Formula; Space group; System; Method; Remark; Result
a-SiO₂ with 4.1 surface OH sites per nm²; -; band of the symmetric C-H stretch of CH3 bonded to C (2 modes per cell) at the reacting site after the step O-H* + Hf(NEtMe)4 → O-Hf(NEtMe)3* + HNEtMe, cell area 1.5 nm²; rev-vdW-DF2; "not checked against measurements; one small patch, and a learned potential made the glass; the product may have lower forms"; integrated IR absorption intensity per cell, polarised along the surface normal 6.7 km/mol
gas-phase reaction Si(OCH3)3(CH2CH2CH3) + SiF(OSiH3)3 → SiF(OCH3)2(CH2CH2CH3) + Si(OCH3)(OSiH3)3; -; "second reactant: a molecular model of a fluoride; surface modeled: silica"; transition-state theory with Eckart tunneling on PW6B95-D3(BJ)//ωB97X-D3(BJ); "not checked against measurements; part of the path wasn't followed, so the barrier may be higher"; "log₁₀ of the second-order rate constant (cm³ molecule⁻¹ s⁻¹) in the infinite-pressure limit at 100 °C -26.4; log₁₀ of the second-order rate constant (cm³ molecule⁻¹ s⁻¹) in the infinite-pressure limit at 200 °C -24.6; log₁₀ of the second-order rate constant (cm³ molecule⁻¹ s⁻¹) in the infinite-pressure limit at 300 °C -23.4; log₁₀ of the second-order rate constant (cm³ molecule⁻¹ s⁻¹) in the infinite-pressure limit at 400 °C -22.4"
near-interface hydrogen interstitial in Al₂O₃/4H-SiC(0001); -; 4.9 Å into the amorphous Al2O3 from interface 1, the Si face, (0001), of 4H-SiC against Al2O3, bonded to 1 O at charge +1, bonded to 2 Al at charge -1; HISS; "one site in one model; its depth differs with its charge; the same calculation in HSE06 missed its lab check"; thermodynamic transition level ε(+1/-1) relative to the 4H-SiC valence band maximum 2.19 eV
β-silicon nitride; -; substitutional chromium on the silicon site (Cr_Si), N↑ − N↓ equivalent to 3 μB at q = -1 and 4 μB at q = -2; HSE; such barriers missed their lab check, and real ones can be far lower; "classical electron-capture energy barrier from the crossing of the configuration-coordinate curves, initial charge -1 0.28 eV; Marcus-theory energy barrier to electron capture, initial charge -1 0.24 eV"
monoclinic zirconia; -; chlorine–vacancy defect pair (Cl_O–Va_O), charge +3, on the O site with 3 Zr at 2.05 to 2.16 Å, atom: Zr with 5 O at 2.00 to 2.18 Å and 1 Cl at 2.51 Å, 2.4 Å from the defect; HSE06 ΔSCF on r²SCAN geometries; such values missed their lab check, which had only other elements; Zr 3d core-level binding energy shift from the defect-free crystal 0.78 eV
aluminum; Fm-3m; substitutional Cu on the Al site at the (111) intrinsic stacking fault, ΔE = E(site) − E(bulk site); r²SCAN (VASP); not checked against measurements; "E_site at d = 1.2 Å from the fault center (hexagonal layer) 0.036 eV; E_seg (cubic stacking, 3.5 Å from the fault midplane) 0.052 eV; E_seg (cubic stacking, 5.8 Å from the fault midplane) -0.013 eV; E_seg (cubic stacking, 10.4 Å from the fault midplane) -0.005 eV"
the first intermediate in the aqueous cleavage of the Si-F bond of Si(OSiH3)(OH)2-F (a cluster model of fluorinated SiO2) by acid hydrolysis with H3O⁺; -; "3 further explicit waters, etchant at 1 mol/L, associative path; at this point: adduct"; B3LYP-D4/C-PCM; -; internuclear distance of the scissile Si–F bond to the leaving group 1.689 Å
I4/mmm Pt2Si(112) with a flat, clean surface; -; primitive surface unit cell; r²SCAN; not checked against measurements; probability of electron reflection into another band 0.30
Cu2ScAl; Fm-3m; -; RPBE; not checked against measurements; "electron-phonon coupling parameter 0.312; electron–phonon transport coupling parameter 0.323; Allen-Dynes logarithmic average phonon frequency 14.3 meV"
P42/nmc-phase HfO₂ whose cation sites are 9.38% Pb and whose O sites are 4.69% vacant, the vacancies compensating the dopant; -; fully relaxed Hf₂₉Pb₃O₆₁ supercell, one special quasi-random structure; r²SCAN+rVV10; "this method missed its lab check; the tetragonal cell is distorted, and is tetragonal only on average"; ΔE vs. Pca2_1 -10.7 meV per formula unit
tantalum; Im-3m; unsupported Ø 0.65 nm nanowire with [100] axial orientation, made, 6 atoms/cell, 300 K, I ∥ wire axis; PBEsol on rescaled r²SCAN geometries; not checked against measurements; "conductance in the ballistic limit 7.35 G₀; Sharvin conductance per unit area 1.76 ×10¹⁵ S/m²; Sharvin conductance per unit area relative to the bulk value 0.952; σ/σ_bulk (same constant τ) 0.893"
melt-quenched amorphous InGaZnO₄ (quench rate 3 K/ps); -; "O atom (of a hydroxyl; neighbours In at 2.13 Å (which has 6 O), Zn at 2.29 Å (5 O), In at 2.35 Å (6 O); H at 1.002 Å; 1.0 Å from the defect) at interstitial H (charge -1; as a hydroxyl; nearest metals Ga at 2.4 Å, Zn at 2.6 Å, Ga at 2.6 Å, In at 2.7 Å and In at 2.9 Å)"; r²SCAN ΔSCF; "a learned potential made the glass; metals trap two of the electrons, and in HSE06 such forms are almost never as stable as charge +1; includes a lasting rearrangement of the glass; without the cell's charged background, about 0.2 eV higher per unit of positive charge"; core-electron binding energy shift ΔCEBE of O 1s from the O mean in the defect-free film 0.37 eV
reaction Ta((CH3)3CN)(N(CH3)2)3* → Ta((CH3)3CN)(CH3NCH2)(N(CH3)2)2* + H* on Al-terminated Al3Ta(110) precovered with 15.1 H per nm²; -; surface cell area 1.86 nm²; harmonic transition-state theory on r²SCAN+rVV10//rev-vdW-DF2; "the same calculation in rev-vdW-DF2 missed its lab check on clean surfaces' barriers; may be too fast, as any rise to the separated fragments isn't counted"; "log10 k_f(200 °C) in s⁻¹ -4.1; log10 k_f(300 °C) in s⁻¹ -1.2; log10 k_f(400 °C) in s⁻¹ 0.9; log10 of the reactive uptake coefficient at 300 °C, excluding site blocking by the layer -11.5"
beta-gallium oxide; -; substitutional tantalum on the gallium site (Ta_Ga), q = +2 defects on Ga(oct) sites at 1E20/cm³, excl. free-carrier scattering, directional avg.; r²SCAN + T-matrix and Boltzmann transport; "this method missed its lab check on dopants that give free carriers; the defect's scattering is probably a little low"; "thermal conductivity (lattice part, 200 K) 20.2 W/(m K); thermal conductivity (lattice part, 400 K) 10.6 W/(m K); thermal conductivity (lattice part, 600 K) 7.31 W/(m K)"
intermediate for Si-N bond breaking in wet etching of SiCN by aqueous HF₂⁻ (cluster model Si(NH₂)₃-N(CH₃)₂); -; "3 further explicit waters, etchant at 1 mol/L, associative path; at this point: adduct"; ωB97M-V/SMD//B3LYP-D4; -; "Si–N(leaving group) Wiberg bond index 0.38; charge of the central Si in Knizia's intrinsic atomic orbital scheme 1.75 e; IAO charge on the leaving N -0.49 e; Si–F Wiberg index for the newly created bond 0.47"
Si(100)-(2×1) with every dimer capped by one OH and one H, the OH groups aligned on one side of the row; -; "Si atom (in Cl2HSi; bonded to H and 2 Cl, and to O of the surface) of reacted SiHCl3 (split into Cl2H2OSi (with OH from the slab, with no bond to the surface) and Cl (on Si)), coverage = 0.85/nm2"; PBEsol ΔSCF on r²SCAN+rVV10 geometries; "not checked against measurements; other products may be lower"; Si 2p3/2 binding energy shift vs. gaseous SiHCl₃ (reference Si bonded to H and 3 Cl) -2.20 eV